First-principles data

Task: estimate the transition-state theory on ωB97M-V//r2SCAN+rVV10 result for H2 adsorbed on methylated amorphous SiO2 (a model of SiOCH), with 2.8 Si-CH3 and 1.4 OH per nm², carrying the product of O-H* + Ru(EtCp)(dmpd) → O-Ru(EtCp)* + Hdmpd (1.45 nm² supercell, gas pressure 10 Pa) (remark: not checked against measurements; one patch of a glass that a learned potential made; the precursor's own reaction is doubtful; the slab may have a lower form).
Answer: log10(θ) at adsorption-desorption equilibrium for the intact molecule, 250 °C, reactions ignored -6.5